Task: estimate the HSE06, as a correction to r2SCAN result for orthorhombic DyRbTe3Zn (010) (space group Cmcm) (remark: 4f levels left out).
Answer: electron affinity by HSE06 1.24 eV and ionisation energy by HSE06 at the most stable face 3.37 eV

Q: What does HSE06, as a correction to r2SCAN give for triclinic BrO4WY (010) (space group P-1) (remark: about 0.5 eV less on a face of like energy)?
A: The electron affinity by HSE06 is 3.30 eV and the ionisation energy by HSE06 at the most stable face is 7.16 eV.

Task: estimate the HSE06, as a correction to r2SCAN result for the (100) surface of monoclinic MgSiO3 (magnesium metasilicate) (space group C2/c) (remark: a learned potential puts a cut that couldn't be used 0.43 J/m² lower; the crystal distorts in a learned potential).
Answer: electron affinity by HSE06 1.97 eV and ionisation energy by HSE06 8.08 eV

Q: What does HSE06, as a correction to r2SCAN give for the (210) surface of Ba2TiSi2O8 (space group P4bm) (remark: from the mean of two faces 2.0 eV apart; about 0.8 eV less on a face of like energy; a learned potential puts a cut that couldn't be used 0.43 J/m² lower)?
A: The electron affinity by HSE06 is 1.57 eV and the ionisation energy by HSE06 is 7.42 eV.

Task: estimate the HSE06, as a correction to r2SCAN result for rhombohedral F6GaLiRb2 (01-12) (space group R-3m).
Answer: electron affinity by HSE06 -0.32 eV and ionisation energy by HSE06 at the most stable face 8.58 eV

Task: estimate the HSE06, as a correction to r2SCAN+U result for rhombohedral Ni4O8Sr (0001) (space group R-3m) (remark: about 3.3 eV more on a face of like energy).
Answer: electron affinity by HSE06 1.57 eV and ionisation energy by HSE06 3.23 eV

Q: What does HSE06, as a correction to r2SCAN give for tetragonal ordered PbHf0.5Ti0.5O3 (110) (space group I4mm)?
A: The electron affinity by HSE06 is 2.07 eV and the ionisation energy by HSE06 at the most stable face is 5.48 eV.

Q: What does HSE06, as a correction to r2SCAN give for monoclinic Hg3O9W2 (001) (space group P2_1/m)?
A: The electron affinity by HSE06 is 3.61 eV and the ionisation energy by HSE06 is 7.13 eV.

Task: estimate the HSE06, as a correction to r2SCAN result for the (201) surface of monoclinic Ag2VO2(PO4) (SVPO) (space group C2/m) (remark: the crystal distorts in a learned potential).
Answer: electron affinity by HSE06 4.19 eV and ionisation energy by HSE06 7.65 eV

Task: estimate the HSE06, as a correction to r2SCAN result for rhombohedral Gd3O6Y (21-34) (space group R-3) (remark: about 0.3 eV less on a face of like energy).
Answer: electron affinity by HSE06 0.32 eV and ionisation energy by HSE06 5.83 eV

Task: estimate the HSE06, as a correction to r2SCAN result for the (0001) surface of SrGeTeO6 (space group P312) (remark: about 2.9 eV more on a face of like energy).
Answer: electron affinity by HSE06 0.38 eV and ionisation energy by HSE06 5.63 eV

Q: What does HSE06, as a correction to r2SCAN give for the (10-14) surface of CaZrN2 (space group R-3m)?
A: The electron affinity by HSE06 is 2.42 eV and the ionisation energy by HSE06 at the most stable face is 3.83 eV.

Q: What does HSE06, as a correction to r2SCAN give for beta-sodium metagallate (100)?
A: The electron affinity by HSE06 is 2.54 eV and the ionisation energy by HSE06 at the most stable face is 7.20 eV.

Task: estimate the HSE06, as a correction to r2SCAN result for monoclinic LaO6SbSr2 (001) (space group P2_1/c) (remark: edges about 1.0 eV deeper on a face of like energy).
Answer: electron affinity by HSE06 0.04 eV and ionisation energy by HSE06 5.63 eV

Task: estimate the HSE06, as a correction to r2SCAN result for the (110) surface of KCuO2 (space group Cmcm).
Answer: electron affinity by HSE06 2.04 eV and ionisation energy by HSE06 at the most stable face 5.01 eV

Q: What does HSE06, as a correction to r2SCAN give for the (110) surface of orthorhombic GaTaO4 (gallium orthotantalate) (space group Pnc2)?
A: The electron affinity by HSE06 is 3.94 eV and the ionisation energy by HSE06 is 9.02 eV.

Q: What does HSE06, as a correction to r2SCAN give for the (100) surface of NdFeO3 (space group Pnma) (remark: 4f levels left out)?
A: The electron affinity by HSE06 is 3.09 eV and the ionisation energy by HSE06 is 6.72 eV.

Q: What does HSE06, as a correction to r2SCAN give for the (110) surface of Rb2MgZnF6 (space group P4/mmm) (remark: from the mean of two faces 2.0 eV apart; about 0.7 eV more on a face of like energy)?
A: The electron affinity by HSE06 is 0.34 eV and the ionisation energy by HSE06 at the most stable face is 8.01 eV.

Task: estimate the HSE06, with the vacuum from r2SCAN result for the (001) surface of Sr3Er2O5Cl2 (space group I4/mmm) (remark: 4f levels left out).
Answer: electron affinity by HSE06 2.04 eV and ionisation energy by HSE06 at the most stable face 6.90 eV

Task: estimate the HSE06, as a correction to r2SCAN result for the (0001) surface of trigonal Tl4V2O7 (thallium pyrovanadate) (space group P-3m1).
Answer: electron affinity by HSE06 1.82 eV and ionisation energy by HSE06 5.27 eV

Q: What does HSE06, as a correction to r2SCAN give for orthorhombic BaGeO4Pb (010) (space group P2_12_12_1) (remark: about 0.8 eV less on a face of like energy)?
A: The electron affinity by HSE06 is 2.25 eV and the ionisation energy by HSE06 at the most stable face is 7.02 eV.

Task: estimate the HSE06, as a correction to r2SCAN result for the (001) surface of Bi4Ta2O11 (space group P-1) (remark: about 1.2 eV less on a face of like energy).
Answer: electron affinity by HSE06 3.41 eV and ionisation energy by HSE06 7.51 eV

Task: estimate the HSE06, as a correction to r2SCAN result for the (001) surface of Li2CaGeO4 (space group I-42m).
Answer: electron affinity by HSE06 -0.05 eV and ionisation energy by HSE06 at the most stable face 6.16 eV

Q: What does HSE06, as a correction to r2SCAN give for monoclinic ordered In0.125Al0.875N (001) (space group Cm) (remark: from the mean of two faces 0.7 eV apart)?
A: The electron affinity by HSE06 is 1.77 eV and the ionisation energy by HSE06 at the most stable face is 6.34 eV.

Task: estimate the HSE06, as a correction to r2SCAN result for the (110) surface of InGa2AlO6 (space group C2/c) (remark: about 0.4 eV more on a face of like energy).
Answer: electron affinity by HSE06 4.08 eV and ionisation energy by HSE06 7.90 eV

Task: estimate the HSE06, as a correction to r2SCAN result for monoclinic distrontium silicate (001) (remark: about 1.2 eV more on a face of like energy).
Answer: electron affinity by HSE06 -1.13 eV and ionisation energy by HSE06 at the most stable face 5.18 eV

When LiNbO3 (R3c) is measured, the electron affinity is 1.5 eV.
Task: estimate the HSE06, as a correction to r2SCAN result for the (0001) surface of ilmenite-type LiNbO3 (space group R-3).
Answer: electron affinity by HSE06 2.13 eV and ionisation energy by HSE06 at the most stable face 7.74 eV

Q: What does HSE06, as a correction to r2SCAN give for delafossite copper(I) gallium oxide (01-12) (space group R-3m)?
A: The electron affinity by HSE06 is 3.35 eV and the ionisation energy by HSE06 at the most stable face is 5.80 eV.

Task: estimate the HSE06, as a correction to r2SCAN result for the (100) surface of dreyerite (bismuth orthovanadate).
Answer: electron affinity by HSE06 4.30 eV and ionisation energy by HSE06 8.17 eV

Task: estimate the HSE06, as a correction to r2SCAN result for CaFe2O4-type BaEr2O4 (001) (remark: about 1.8 eV less on a face of like energy; 4f levels left out).
Answer: electron affinity by HSE06 0.97 eV and ionisation energy by HSE06 at the most stable face 5.78 eV

Q: What does HSE06, as a correction to r2SCAN give for the (0001) surface of Mg4Nb2O9 (space group P-3c1) (remark: about 1.6 eV more on a face of like energy)?
A: The electron affinity by HSE06 is 1.08 eV and the ionisation energy by HSE06 at the most stable face is 6.46 eV.

Q: What does HSE06, as a correction to r2SCAN give for monoclinic BaMo4O16Sm2 (001) (space group C2/c) (remark: 4f levels left out)?
A: The electron affinity by HSE06 is 2.16 eV and the ionisation energy by HSE06 at the most stable face is 7.18 eV.